Calculated properties

- BaIn2Sr8 (No. 12): r2SCAN meta-GGA Ba 5d projected DOS at the Fermi level (states/eV per Ba atom) 0.93, Sr 4d projected DOS at the Fermi level (states/eV per Sr atom) 0.52, In 5s projected DOS at the Fermi level (states/eV per In atom) 0.020, In 5p projected DOS at the Fermi level (states/eV per In atom) 0.74
- Au2SbY (No. 160): r2SCAN meta-GGA Y 4d projected DOS at the Fermi level (states/eV per Y atom) 0.32, Au 5d projected DOS at the Fermi level (states/eV per Au atom) 0.041, Sb 5s projected DOS at the Fermi level (states/eV per Sb atom) 0.016, Sb 5p projected DOS at the Fermi level (states/eV per Sb atom) 0.19
- Cu2PdZr (No. 59): r2SCAN meta-GGA Zr 4d projected DOS at the Fermi level (states/eV per Zr atom) 0.86, Pd 4d projected DOS at the Fermi level (states/eV per Pd atom) 0.16, Cu 3d projected DOS at the Fermi level (states/eV per Cu atom) 0.10
- Hf3Pt2Zr (No. 99): r2SCAN meta-GGA Hf 5d projected DOS at the Fermi level (states/eV per Hf atom) 0.44, Zr 4d projected DOS at the Fermi level (states/eV per Zr atom) 0.48, Pt 5d projected DOS at the Fermi level (states/eV per Pt atom) 0.20
- Ga3Bi (Pm-3m): r2SCAN meta-GGA Ga 4s projected DOS at the Fermi level (states/eV per Ga atom) 0.15, Ga 4p projected DOS at the Fermi level (states/eV per Ga atom) 0.22, Bi 6s projected DOS at the Fermi level (states/eV per Bi atom) 0.033, Bi 6p projected DOS at the Fermi level (states/eV per Bi atom) 0.57
- Ni2Pd8Zn (No. 12): r2SCAN meta-GGA Ni 3d projected DOS at the Fermi level (states/eV per Ni atom) 0.95, Pd 4d projected DOS at the Fermi level (states/eV per Pd atom) 0.68, Zn 3d projected DOS at the Fermi level (states/eV per Zn atom) 0.008
- phi-Al10Mn3: r2SCAN meta-GGA Mn 3d projected DOS at the Fermi level (states/eV per Mn atom) 0.63, Al 3p projected DOS at the Fermi level (states/eV per Al atom) 0.18
- O3RhSr (No. 140): r2SCAN meta-GGA Sr 4d projected DOS at the Fermi level (states/eV per Sr atom) 0.047, Rh 4d projected DOS at the Fermi level (states/eV per Rh atom) 0.86, O 2p projected DOS at the Fermi level (states/eV per O atom) 0.23
- La2Au4Ga3Bi (P-4m2): r2SCAN meta-GGA La 5d projected DOS at the Fermi level (states/eV per La atom) 0.79, La 4f projected DOS at the Fermi level (states/eV per La atom) 0.11, Au 5d projected DOS at the Fermi level (states/eV per Au atom) 0.11, Ga 4s projected DOS at the Fermi level (states/eV per Ga atom) 0.068, Ga 4p projected DOS at the Fermi level (states/eV per Ga atom) 0.47, Bi 6s projected DOS at the Fermi level (states/eV per Bi atom) 0.056
- C20H20F6O4PS8 (No. 2): r2SCAN+rVV10 C 2p projected DOS at the Fermi level (states/eV per C atom) 0.066, H 1s projected DOS at the Fermi level (states/eV per H atom) 0.001, P 3p projected DOS at the Fermi level (states/eV per P atom) 0.00, O 2p projected DOS at the Fermi level (states/eV per O atom) 0.048, S 3p projected DOS at the Fermi level (states/eV per S atom) 0.24, F 2p projected DOS at the Fermi level (states/eV per F atom) 0.00
- skutterudite LaOs4Sb12: r2SCAN meta-GGA La 5d projected DOS at the Fermi level (states/eV per La atom) 0.15, La 4f projected DOS at the Fermi level (states/eV per La atom) 0.19, Os 5d projected DOS at the Fermi level (states/eV per Os atom) 0.85, Sb 5s projected DOS at the Fermi level (states/eV per Sb atom) 0.012, Sb 5p projected DOS at the Fermi level (states/eV per Sb atom) 0.46
- Ca2Ge3Ir4Zr (No. 115): r2SCAN meta-GGA Ca 3d projected DOS at the Fermi level (states/eV per Ca atom) 0.35, Zr 4d projected DOS at the Fermi level (states/eV per Zr atom) 0.65, Ir 5d projected DOS at the Fermi level (states/eV per Ir atom) 0.39, Ge 4s projected DOS at the Fermi level (states/eV per Ge atom) 0.050, Ge 4p projected DOS at the Fermi level (states/eV per Ge atom) 0.32
- Mg2N6Nb3Ta (No. 12): r2SCAN meta-GGA Ta 5d projected DOS at the Fermi level (states/eV per Ta atom) 0.047, Nb 4d projected DOS at the Fermi level (states/eV per Nb atom) 0.26, N 2p projected DOS at the Fermi level (states/eV per N atom) 0.040
- MnPd3Si4Y2 (No. 115): r2SCAN meta-GGA Y 4d projected DOS at the Fermi level (states/eV per Y atom) 0.52, Mn 3d projected DOS at the Fermi level (states/eV per Mn atom) 0.57, Pd 4d projected DOS at the Fermi level (states/eV per Pd atom) 0.29, Si 3p projected DOS at the Fermi level (states/eV per Si atom) 0.28
- Ir5SrZn7 (No. 44): r2SCAN meta-GGA Sr 4d projected DOS at the Fermi level (states/eV per Sr atom) 0.35, Ir 5d projected DOS at the Fermi level (states/eV per Ir atom) 0.72, Zn 3d projected DOS at the Fermi level (states/eV per Zn atom) 0.016
- NbSb (P213): r2SCAN meta-GGA Nb 4d projected DOS at the Fermi level (states/eV per Nb atom) 1.32, Sb 5s projected DOS at the Fermi level (states/eV per Sb atom) 0.026, Sb 5p projected DOS at the Fermi level (states/eV per Sb atom) 0.12
- Sr2PuHfN4 (P2/m): r2SCAN meta-GGA Sr 4d projected DOS at the Fermi level (states/eV per Sr atom) 0.009, Pu 6d projected DOS at the Fermi level (states/eV per Pu atom) 0.006, Pu 5f projected DOS at the Fermi level (states/eV per Pu atom) 0.025, Hf 5d projected DOS at the Fermi level (states/eV per Hf atom) 0.006, N 2p projected DOS at the Fermi level (states/eV per N atom) 0.005
- C12Rh5Tm8 (No. 12): r2SCAN meta-GGA Tm 5d projected DOS at the Fermi level (states/eV per Tm atom) 0.18, Rh 4d projected DOS at the Fermi level (states/eV per Rh atom) 0.25, C 2p projected DOS at the Fermi level (states/eV per C atom) 0.10
- Y4Mg3Ni2 (P2/m): r2SCAN meta-GGA Y 4d projected DOS at the Fermi level (states/eV per Y atom) 0.96, Ni 3d projected DOS at the Fermi level (states/eV per Ni atom) 0.26
- Co14NiPd (No. 38): r2SCAN meta-GGA Co 3d projected DOS at the Fermi level (states/eV per Co atom) 0.76, Ni 3d projected DOS at the Fermi level (states/eV per Ni atom) 0.55, Pd 4d projected DOS at the Fermi level (states/eV per Pd atom) 0.23
- Ga4Rh5V (No. 65): r2SCAN meta-GGA V 3d projected DOS at the Fermi level (states/eV per V atom) 1.37, Rh 4d projected DOS at the Fermi level (states/eV per Rh atom) 0.40, Ga 4s projected DOS at the Fermi level (states/eV per Ga atom) 0.045, Ga 4p projected DOS at the Fermi level (states/eV per Ga atom) 0.11
- Ga3Ru4Sc (No. 47): r2SCAN meta-GGA Sc 3d projected DOS at the Fermi level (states/eV per Sc atom) 0.13, Ru 4d projected DOS at the Fermi level (states/eV per Ru atom) 1.00, Ga 4s projected DOS at the Fermi level (states/eV per Ga atom) 0.017, Ga 4p projected DOS at the Fermi level (states/eV per Ga atom) 0.14
- GeNiV (No. 11): r2SCAN meta-GGA V 3d projected DOS at the Fermi level (states/eV per V atom) 1.09, Ni 3d projected DOS at the Fermi level (states/eV per Ni atom) 0.47, Ge 4s projected DOS at the Fermi level (states/eV per Ge atom) 0.015, Ge 4p projected DOS at the Fermi level (states/eV per Ge atom) 0.14
- In5Y4Zr (No. 123): r2SCAN meta-GGA Y 4d projected DOS at the Fermi level (states/eV per Y atom) 0.78, Zr 4d projected DOS at the Fermi level (states/eV per Zr atom) 1.26, In 5s projected DOS at the Fermi level (states/eV per In atom) 0.035, In 5p projected DOS at the Fermi level (states/eV per In atom) 0.24
- NiPt2Te6 (No. 12): r2SCAN+rVV10 Ni 3d projected DOS at the Fermi level (states/eV per Ni atom) 0.37, Pt 5d projected DOS at the Fermi level (states/eV per Pt atom) 0.17, Te 5s projected DOS at the Fermi level (states/eV per Te atom) 0.010, Te 5p projected DOS at the Fermi level (states/eV per Te atom) 0.32
- Na2Po3U (No. 12): r2SCAN+rVV10 U 6d projected DOS at the Fermi level (states/eV per U atom) 0.066, U 5f projected DOS at the Fermi level (states/eV per U atom) 0.87, Po 6p projected DOS at the Fermi level (states/eV per Po atom) 0.074
- V3Rh4Pt (Pmma): r2SCAN meta-GGA V 3d projected DOS at the Fermi level (states/eV per V atom) 0.64, Rh 4d projected DOS at the Fermi level (states/eV per Rh atom) 0.47, Pt 5d projected DOS at the Fermi level (states/eV per Pt atom) 0.42
- Co3Zn5 (Fmmm): r2SCAN meta-GGA Co 3d projected DOS at the Fermi level (states/eV per Co atom) 0.80, Zn 3d projected DOS at the Fermi level (states/eV per Zn atom) 0.008
- Al6Au12Sr (No. 166): r2SCAN meta-GGA Sr 4d projected DOS at the Fermi level (states/eV per Sr atom) 0.37, Au 5d projected DOS at the Fermi level (states/eV per Au atom) 0.080, Al 3p projected DOS at the Fermi level (states/eV per Al atom) 0.34
- Sc3Cu4Si2 (P-62m): r2SCAN meta-GGA Sc 3d projected DOS at the Fermi level (states/eV per Sc atom) 0.74, Cu 3d projected DOS at the Fermi level (states/eV per Cu atom) 0.14, Si 3p projected DOS at the Fermi level (states/eV per Si atom) 0.28
- K4MnNp3Te8 (No. 166): r2SCAN+rVV10 Mn 3d projected DOS at the Fermi level (states/eV per Mn atom) 0.047, Np 6d projected DOS at the Fermi level (states/eV per Np atom) 0.054, Np 5f projected DOS at the Fermi level (states/eV per Np atom) 0.34, Te 5s projected DOS at the Fermi level (states/eV per Te atom) 0.002, Te 5p projected DOS at the Fermi level (states/eV per Te atom) 0.13
- BaGePd4 (No. 12): r2SCAN meta-GGA Ba 5d projected DOS at the Fermi level (states/eV per Ba atom) 0.34, Pd 4d projected DOS at the Fermi level (states/eV per Pd atom) 0.32, Ge 4s projected DOS at the Fermi level (states/eV per Ge atom) 0.11, Ge 4p projected DOS at the Fermi level (states/eV per Ge atom) 0.58